First-principles data

MgMnTeSe (Pmm2) / HSE (remark: doubtful: it includes the strain energy of another functional's geometry) / alloy formation enthalpy from the P-4m2 parent compounds MgMnTe₂ and MgMnSe₂: 18.15 meV per atom
pyrophyllite dehydroxylate (Al₂Si₄O₁₁) / rev-vdW-DF2 / electron effective mass: 0.50 m₀